* orthorhombic Bi2Se3 [Pnma]: r2SCAN shifted to the HSE06 gap+SOC zero-frequency electronic refractive index 4.17, electronic contribution to the dielectric constant 17.4, refractive index at a wavelength of 589 nm 4.88, long-wavelength Δn 0.622, Δn at 589 nm 0.318, photon energy at which the direct absorption coefficient reaches 1 μm⁻¹ 1.05 eV [expt.: Bi2Se3 (R-3m): electronic permittivity 29 (in the basal plane, 298 K, from oscillator fit, free-carrier term separated, infrared reflectance)]
* Al2Ca2MnO13Si3 [P21/m]: r2SCAN+U shifted to the HSE06 gap zero-frequency electronic refractive index 1.81, electronic contribution to the dielectric constant 3.29, refractive index at a wavelength of 589 nm 1.86, long-wavelength Δn 0.044, Δn at 589 nm 0.068, photon energy at which the direct absorption coefficient reaches 1 μm⁻¹ 1.50 eV
* Cl6CsRu [R-3m]: r2SCAN+rVV10 shifted to the HSE06 gap zero-frequency electronic refractive index 2.28, electronic contribution to the dielectric constant 5.20, refractive index at a wavelength of 589 nm 3.80, long-wavelength Δn 0.034, Δn at 589 nm 0.329, photon energy at which the direct absorption coefficient reaches 1 μm⁻¹ 1.84 eV
* AsLa3O6 [Cmc21]: r2SCAN shifted to the HSE06 gap zero-frequency electronic refractive index 1.98, electronic contribution to the dielectric constant 3.91, refractive index at a wavelength of 589 nm 2.02, long-wavelength Δn 0.054, Δn at 589 nm 0.058, Abbe number 32